DFT results

Within harmonic transition-state theory on optB88-vdW//rev-vdW-DF2, the CH3CH2CH3* → CH3CH2CH2* + H* step on the Si-terminated IrSi(011) slab (axes b < a < c) (remark: the same calculation in rev-vdW-DF2 missed its lab check on barriers) is found to have a log10 k_f(200 °C) in s⁻¹ of 0.0, a log10 k_f(300 °C) in s⁻¹ of 2.0, a log10 k_f(400 °C) in s⁻¹ of 3.4, a common logarithm of the rate constant of the back reaction in s⁻¹ per site, at 300 °C and unit coverages of 0.0 and a base-10 logarithm of the reactive sticking coefficient at 300 °C of -9.6.
Within harmonic transition-state theory on r²SCAN+rVV10//rev-vdW-DF2, the reaction Ir(cod)* → Ir(cyclo[CCH2CH2CHCHCH2CH2CH])* + H* on Ir(111) (cod: 1,5-cyclooctadiene) (remark: the same calculation in rev-vdW-DF2 missed its lab check on barriers) is found to have a log10 k_f(200 °C) in s⁻¹ of 7.5, a log10 k_f(300 °C) in s⁻¹ of 8.2, a log10 k_f(400 °C) in s⁻¹ of 8.8 and a common logarithm of the rate constant of the back reaction in s⁻¹ per site, at 300 °C and unit coverages of 5.2.
the reaction Mo(cyclo[CCHCHCHCH])(CH2CHCH2)(CO)2* → Mo(CH2CHCH2)(CO)2* + cyclo[CCHCHCHCH]* on Mo(111) was studied in harmonic transition-state theory on RPBE//rev-vdW-DF2 (remark: the saddle has no imaginary mode on a rigid slab; the barrier may be far too high, as the path may not begin at the reactant's lowest pose), where its log10 k_f(200 °C) in s⁻¹ equals 6.7, its log10 k_f(300 °C) in s⁻¹ equals 7.8, its log10 k_f(400 °C) in s⁻¹ equals 8.6 and its common logarithm of the rate constant of the back reaction in s⁻¹ per site, at 300 °C and unit coverages equals 0.3.
the ring opening of cyclic C6* to a C6* chain on the Si-terminated CoSi2(111) surface (chain-C6: a chain of bare carbon atoms, ring-C6: a ring of bare carbon atoms) was studied in harmonic transition-state theory on rev-vdW-DF2 (remark: this method missed its lab check on barriers), where its log10 k_f(200 °C) in s⁻¹ equals 7.3, its log10 k_f(300 °C) in s⁻¹ equals 8.3 and its log10 k_f(400 °C) in s⁻¹ equals 9.1.
Within harmonic transition-state theory on r²SCAN+rVV10//rev-vdW-DF2, the reaction RuO(acac)* → Ru(acac)* + O* on Ru(0001) (acac: acetylacetonate) (remark: the same calculation in rev-vdW-DF2 missed its lab check on barriers) is found to have a log10 k_f(200 °C) in s⁻¹ of 7.2, a log10 k_f(300 °C) in s⁻¹ of 8.5, a log10 k_f(400 °C) in s⁻¹ of 9.3 and a common logarithm of the rate constant of the back reaction in s⁻¹ per site, at 300 °C and unit coverages of 5.6.
SiH2N(C(CH3)(NCH(CH3)2))(CH(CH3)2)* decomposition to SiH2* and iPr-amd* on NiSi(111) with Ni/Si termination (iPr-amd: N,N'-diisopropylacetamidinate) was studied in harmonic transition-state theory on RPBE//rev-vdW-DF2, where its log10 k_f(200 °C) in s⁻¹ equals 3.4, its log10 k_f(300 °C) in s⁻¹ equals 5.0, its log10 k_f(400 °C) in s⁻¹ equals 6.1 and its common logarithm of the rate constant of the back reaction in s⁻¹ per site, at 300 °C and unit coverages equals 2.8.
Within harmonic transition-state theory on rev-vdW-DF2, the reaction Rh(acac)(cod)* → Rh(CH3C(O)CHC(CH2)O)(cod)* + H* on Rh(111) precovered with 1.3 acac per nm² (1.57 nm² cell, acac: acetylacetonate, cod: 1,5-cyclooctadiene) (remark: this method missed its lab check on clean surfaces' barriers; may be too fast, as any rise to the separated fragments isn't counted) is found to have a log10 k_f(200 °C) in s⁻¹ of 8.8, a log10 k_f(300 °C) in s⁻¹ of 9.5 and a log10 k_f(400 °C) in s⁻¹ of 10.0.
the decomposition of chemisorbed or physisorbed AlFI to surface-bound AlF and I on Al/Ir-terminated IrAl(110) was studied in harmonic transition-state theory on RPBE//rev-vdW-DF2 (remark: DFT didn't follow the whole path), where its log10 k_f(200 °C) in s⁻¹ equals 10.5, its log10 k_f(300 °C) in s⁻¹ equals 10.8, its log10 k_f(400 °C) in s⁻¹ equals 11.0 and its common logarithm of the rate constant of the back reaction in s⁻¹ per site, at 300 °C and unit coverages equals 6.9.